Calculated properties

1. AlCl(ads) on Al3Sc(111) with Al/Sc termination: rev-vdW-DF2 shortest Al-Al bond length at the adsorbate/surface interface 2.60 angstrom, Al–Cl bond distance in the adsorbate 2.13 angstrom
2. Al(C2H5)3 adsorbed on Al-terminated θ-CuAl2(001) precovered with 15.7 Al per nm², slab cell with a surface area of 1.46 nm²: rev-vdW-DF2 shortest Al-Al bond length at the adsorbate/surface interface 2.67 angstrom, minimum bond length from adsorbed-species carbon to surface aluminum 2.14 angstrom, longest aluminum-carbon bond length in the adsorbate 2.29 angstrom, d_C–C of the adsorbed species 1.54 angstrom
3. AlH(CH3)I adsorbed on Al-terminated Al3Ta(110): rev-vdW-DF2 shortest Al-Al bond length at the adsorbate/surface interface 2.68 angstrom, minimum bond length from adsorbed-species aluminum to surface tantalum 2.79 angstrom, minimum bond length from adsorbed-species hydrogen to surface aluminum 1.74 angstrom, minimum bond length from adsorbed-species iodine to surface aluminum 2.79 angstrom, Al–C bond distance in the adsorbate 1.98 angstrom, C–H bond distance in the adsorbate 1.10 angstrom
4. surface-bound AlH3F on aluminum-terminated RuAl(100): rev-vdW-DF2 shortest Al-Al bond length at the adsorbate/surface interface 2.60 angstrom, minimum bond length from adsorbed-species aluminum to surface ruthenium 2.62 angstrom, minimum bond length from adsorbed-species fluorine to surface aluminum 1.88 angstrom, minimum bond length from adsorbed-species hydrogen to surface aluminum 1.81 angstrom, Al–F bond distance in the adsorbate 1.87 angstrom, longest aluminum-hydrogen bond length in the adsorbate 1.75 angstrom
5. Al(C2H5)2I adsorbed on the Al-terminated (110) surface of γ-TiAl: rev-vdW-DF2 (remark: some starts fell apart, so it may be short-lived) shortest Al-Al bond length at the adsorbate/surface interface 2.61 angstrom, minimum bond length from adsorbed-species aluminum to surface titanium 2.85 angstrom, minimum bond length from adsorbed-species carbon to surface aluminum 2.23 angstrom, minimum bond length from adsorbed-species iodine to surface aluminum 2.74 angstrom, longest aluminum-carbon bond length in the adsorbate 2.24 angstrom, d_max(C-C) within the adsorbate 1.53 angstrom
6. AlH(CH3)I adsorbed on Al-terminated Al3Ti(110): rev-vdW-DF2 shortest Al-Al bond length at the adsorbate/surface interface 2.69 angstrom, minimum bond length from adsorbed-species aluminum to surface titanium 2.77 angstrom, minimum bond length from adsorbed-species hydrogen to surface aluminum 1.73 angstrom, minimum bond length from adsorbed-species iodine to surface aluminum 2.77 angstrom, Al–C bond distance in the adsorbate 1.98 angstrom, C–H bond distance in the adsorbate 1.10 angstrom
7. Al(CH3)2Cl on Al/Ni-terminated NiAl(110) with 12.8 preadsorbed Al atoms/nm², slab cell with a surface area of 0.94 nm²: rev-vdW-DF2 shortest Al-Al bond length at the adsorbate/surface interface 2.79 angstrom, minimum bond length from adsorbed-species chlorine to surface aluminum 2.28 angstrom, Al–C bond distance in the adsorbate 1.97 angstrom, Al–Cl bond distance in the adsorbate 2.44 angstrom